amorphous In-Ga-Zn oxide (In:Ga:Zn = 3:1:1), Zn atom (bonded to 4 O; 3.48 Å from the defect) at an O vacancy holding one H (charge +1; as H on metal; the missing O was bonded to 1 In and 3 Zn; nearest metals In at 2.0 Å, Zn at 2.1 Å, Zn at 2.2 Å, Zn at 2.7 Å and Zn at 3.2 Å) by LAK on r²SCAN geometries (remark: such values missed their lab check; a learned potential made the glass) => quadrupole coupling C_Q of ⁶⁷Zn 42.6 MHz
amorphous indium gallium zinc oxide with an atomic ratio of In:Ga:Zn = 5:1:3, Zn atom (bonded to 4 O; 2.94 Å from the defect) at an O vacancy holding one H (charge +1; as H on metal; the missing O was bonded to 1 Ga and 2 Zn; nearest metals Ga at 1.8 Å, Zn at 2.0 Å, Zn at 2.3 Å, Zn at 2.9 Å and Zn at 3.2 Å) by LAK on r²SCAN geometries (remark: such values missed their lab check; a learned potential made the glass) => quadrupole coupling C_Q of ⁶⁷Zn 25.2 MHz